Calculated properties

HSE06+D3(BJ) gives Sb3PS2Se4 [Cm] (remark: doubtful: the cell and its end members may not have kept one structure) a ΔH_mix relative to P2SSe2 (C2/m) and Sb2SSe2 (C2/m) of 23.37 meV atom⁻¹.